formula  space group  system  method  remark  result  measured
CrO2 (101) covered by Pt2B (0001)  -  -  r2SCAN+rVV10  -  interfacial work of separation 2.21 J m⁻²; d_min (film–substrate) 1.99 Å; contact potential difference Φ(Pt2B) − Φ(CrO2) -0.669 eV  -
Pna21 MgSiN2(120) on P-31m Li2ZrF6(10-11)  -  -  r2SCAN+rVV10 with HSE06 band edges  -  VBM of MgSiN2 relative to Li2ZrF6 5.15 eV; CBM of MgSiN2 relative to Li2ZrF6 1.75 eV  -
BeTe (110) grown on Ba2ZnN2 (101), coincidence cell 3  -  -  r2SCAN+rVV10 with HSE06 band edges  -  VBM of BeTe relative to Ba2ZnN2 -1.46 eV; CBM of BeTe relative to Ba2ZnN2 -0.264 eV  -
CaSnF6 (01-12) grown on ZnO (11-20)  -  -  r2SCAN+rVV10 with HSE06 band edges  -  VBM of CaSnF6 relative to ZnO -3.31 eV; CBM of CaSnF6 relative to ZnO 2.14 eV  -
Cmcm CrB(021) on Fd-3m MgCu2(111)  -  -  r2SCAN+rVV10  -  interfacial work of separation 4.69 J m⁻²; d_min (film–substrate) 2.02 Å; contact potential difference Φ(CrB) − Φ(MgCu2) 0.840 eV  -
Fm-3m PbTe(110) on Fd-3m Si(100), fit 4  -  -  r2SCAN+rVV10  -  interfacial work of separation 1.15 J m⁻²; d_min (film–substrate) 2.56 Å; interface dipole -0.791 eV  -
BaSe3 (100) grown on hexagonal CdS (11-20), coincidence cell 3  -  -  r2SCAN+rVV10 with HSE06 band edges  -  VBM of BaSe3 relative to CdS 0.468 eV; CBM of BaSe3 relative to CdS 0.135 eV  -
ZrB2 (10-11) covered by NbSe2 (0001)  -  -  r2SCAN+rVV10  -  interfacial work of separation 1.59 J m⁻²; d_min (film–substrate) 2.10 Å; contact potential difference Φ(NbSe2) − Φ(ZrB2) 1.59 eV  -
MgB4 (100) covered by Au (111)  -  -  r2SCAN+rVV10  -  d_min (film–substrate) 2.31 Å; interface dipole 1.19 eV  -
Co2B (211) covered by ZrSi2 (010)  -  -  r2SCAN+rVV10  -  interfacial work of separation 4.40 J m⁻²; d_min (film–substrate) 2.07 Å; contact potential difference Φ(ZrSi2) − Φ(Co2B) 0.427 eV  -
La2MgNi16  R3m, No. 160  partner: sapphire(0001), face: (0 0 1)  DFT (PBEsol)  -  PBEsol thermodynamic work of adhesion to the (0001) surface of α-alumina 1.65 J m⁻²; wetting ratio on sapphire(0001) (PBEsol) 0.42  -
Hf-terminated SrHfO3 (101) (orthorhombic perovskite structure)–Ta (110) interface  -  -  r2SCAN+rVV10  -  metal–substrate distance 2.24 Å  -
Y4HfN5(101)  C2/m, No. 12  -  r2SCAN meta-GGA  -  electron work function 1.78 eV  -
Zr5Ge3 (10-10) covered by Na (100)  -  -  r2SCAN+rVV10  -  interfacial work of separation 1.16 J m⁻²; d_min (film–substrate) 2.91 Å; contact potential difference Φ(Na) − Φ(Zr5Ge3) -0.964 eV  -
Si-terminated La2SiO5 (010) (X1 oxyorthosilicate structure)–Re (0001) interface  -  -  r2SCAN+rVV10 with HSE06 band edges  -  n-type Schottky barrier 2.24 eV  -
t-ZrO2 (001) covered by Ba2SnO4 (001)  -  -  r2SCAN+rVV10  -  interfacial work of separation 0.381 J m⁻²; d_min (film–substrate) 2.87 Å; interface dipole -0.655 eV  -
P42/nmc ZrO2(001) on Pnma LaBO3(101)  -  -  r2SCAN+rVV10 with HSE06 band edges  -  VBM of ZrO2 relative to LaBO3 -0.778 eV; CBM of ZrO2 relative to LaBO3 -1.82 eV  -
Pmc21 InGaN2(100) [wurtzite (11-20)] on I-42d ZnGeP2(101)  -  -  r2SCAN+rVV10 with HSE06 band edges  -  VBM of InGaN2 relative to ZnGeP2 -0.819 eV; CBM of InGaN2 relative to ZnGeP2 -1.09 eV  -
HoMg (110) covered by V2AlC (0001)  -  -  r2SCAN+rVV10  -  interfacial work of separation 3.15 J m⁻²; d_min (film–substrate) 2.74 Å; contact potential difference Φ(V2AlC) − Φ(HoMg) 1.04 eV  -
Fm-3m Ag(100) on I41/amd HfSiO4(110)  -  -  r2SCAN+rVV10  this method failed a lab check: work of separation  interfacial work of separation 0.559 J m⁻²  -
LuNiSb (110) covered by ScSi (111)  -  -  r2SCAN+rVV10  this method failed a lab check: work of separation  interfacial work of separation 2.07 J m⁻²  -
SrO (100) grown on cubic CdS (100)  -  -  r2SCAN+rVV10 with HSE06 band edges  -  VBM of SrO relative to CdS -0.549 eV; CBM of SrO relative to CdS 2.12 eV  -
BP (110) covered by Li3As (10-10)  -  -  r2SCAN+rVV10  -  interfacial work of separation 0.616 J m⁻²; d_min (film–substrate) 2.20 Å; interface dipole -2.32 eV  -
Cu2CdSiTe4 (103) covered by ZrH2 (101)  -  -  r2SCAN+rVV10  -  d_min (film–substrate) 2.09 Å; interface dipole -0.359 eV  -
bilayer with InSe on top of HfSe3  -  -  r2SCAN+rVV10 with HSE06 band edges  -  CBM of InSe relative to HfSe3 0.549 eV  -
bilayer with BiTeCl on top of SnS2  -  -  r2SCAN+rVV10  -  interface binding energy 10.1 meV/Å²; d_int 3.32 Å; interface dipole -0.0153 eV  -
P-3m1 SrZn2P2(0001) on P63/mmc GaS(0001)  -  -  r2SCAN+rVV10  -  interfacial work of separation 0.287 J m⁻²; d_min (film–substrate) 2.99 Å; interface dipole 0.402 eV  -
In (001)/ML BiOI junction  -  -  r2SCAN+rVV10  -  unrelaxed work of separation W_sep 0.315 J m⁻²; interlayer spacing at the contact 3.51 Å; contact work function 3.94 eV; vacuum-level shift ΔE_vac upon sheet adsorption 0.381 eV  -
trigonal SiO2 (01-11) covered by Al (111)  -  -  r2SCAN+rVV10 with HSE06 band edges  this method failed a lab check: a barrier's change between two metals on one substrate  n-type Schottky barrier 3.83 eV; p-type Schottky barrier 4.03 eV  Al on SiO2 (amorphous): Schottky barrier for electrons 3.2 eV (film, metal-SiO2-Si(100) tunnel diodes, oxide 2-4 nm, mean value, C-V curves)
ZnGa2O4 (001) (spinel structure)–W (110) interface  -  -  r2SCAN+rVV10  this method failed a lab check: a work of adhesion's change between two substrates  interfacial work of separation 1.59 J m⁻²; work of adhesion Wad (at most 2γ_metal) 1.59 J m⁻²; Young's contact angle 126 °  -
MoSe2 on Bi2Te3  -  -  HSE06 with r2SCAN's spin-orbit shift  -  calculated energy gap of MoSe2 1.79 eV  -
MgAl2C2 (0001) covered by BaSi2O5 (100)  -  -  r2SCAN+rVV10  -  interfacial work of separation 0.365 J m⁻²; d_min (film–substrate) 1.93 Å; interface dipole -3.18 eV  -